First-principles data

At the PET-OMAD-S (machine-learned potential) level, a neutral Te vacancy (site 3 of 3) in La2SbTe3 (P4/nmm) (24-atom cell, from the pure elements) shows a ΔEf of 2.08 eV.

At the r²SCAN+SOC level, the neutral point defect v_Ti (site 2 of 2) in ordered TiTa0.25Nb0.75C2 (C2/m, no. 12) (48 atoms per supercell, pure elements as reference) (remark: doubtful: it includes the strain energy of another functional's geometry) shows a ΔEf of 6.56 eV.

At the AM05 level, a neutral Ge-on-Al antisite in Co2Al2Ge (P-3m1) (30-atom cell, from the pure elements) (remark: doubtful: it includes the strain energy of another functional's geometry) shows a ΔEf of 0.09 eV.

At the GGA-PBEsol level, a neutral Pd vacancy (site 3 of 5) in CoPd12In3 (P4/mmm) (32-atom cell, from the pure elements) shows a ΔEf of 1.30 eV.

At the GGA-PBEsol level, the neutral point defect v_Ge in Ba2GeTe5 (Cm, no. 8) (32 atoms per supercell, pure elements as reference) shows a ΔEf of 0.62 eV.

At the r²SCAN level, the neutral point defect Zn_Mo in MoPd6Zn (P4/mmm, no. 123) (32 atoms per supercell, pure elements as reference) shows a ΔEf of -1.37 eV.

According to PET-OMat-S (machine-learned potential), the neutral point defect H_i in Pd14AuBi (P4/mmm, no. 123) (32 atoms per supercell, pure elements as reference) has a ΔEf of -0.27 eV.

According to AM05, the neutral point defect v_Sc in ScIrCoB2 (I-4m2, no. 119) (25 atoms per supercell, pure elements as reference) (remark: doubtful: it includes the strain energy of another functional's geometry) has a ΔEf of 4.68 eV.

According to r²SCAN+D3(BJ), the neutral point defect v_As (site 1 of 5) in GaAl6P2As5 (R3m, no. 160) (42 atoms per supercell, pure elements as reference) (remark: doubtful: it includes the strain energy of another functional's geometry) has a ΔEf of 4.05 eV.

According to optB88-vdW, the neutral point defect v_Mg in Mg2ZrO4 (C2/m, no. 12) (42 atoms per supercell, pure elements as reference) (remark: doubtful: it includes the strain energy of another functional's geometry) has a ΔEf of 8.88 eV.

At the HSE level, the neutral point defect v_F (6-fold site) in Cs2ZnF5 (P4/mmm, no. 123) (32 atoms per supercell, pure elements as reference) (remark: doubtful: it includes the strain energy of another functional's geometry) shows a ΔEf of -0.44 eV.

According to HSE, the neutral point defect Cu_i in Pb4SnTe5 (Immm, no. 71) (30 atoms per supercell, pure elements as reference) (remark: doubtful: it includes the strain energy of another functional's geometry) has a ΔEf of 1.13 eV.

According to TM, the neutral point defect Sc_Ga (site 2 of 2) in Sc4PdGa3 (P4/mmm, no. 123) (32 atoms per supercell, pure elements as reference) (remark: doubtful: it includes the strain energy of another functional's geometry) has a ΔEf of 1.73 eV.

At the SCAN+rVV10 level, the neutral point defect v_Ag (next to 6 Ag and 6 Cu) in Ag2Cu2Al (P3m1, no. 156) (40 atoms per supercell, pure elements as reference) (remark: doubtful: it includes the strain energy of another functional's geometry) shows a ΔEf of 1.22 eV.

According to TM, the neutral point defect v_Cr (6-fold site) in MgCr5S8 (I-4m2, no. 119) (28 atoms per supercell, pure elements as reference) (remark: doubtful: it includes the strain energy of another functional's geometry) has a ΔEf of 2.82 eV.

At the PET-OMat-S (machine-learned potential) level, a neutral Ir-on-Mn antisite in Mg2MnIr5B2 (P4/mbm) (40-atom cell, from the pure elements) (remark: not the ground state) shows a ΔEf of 1.19 eV.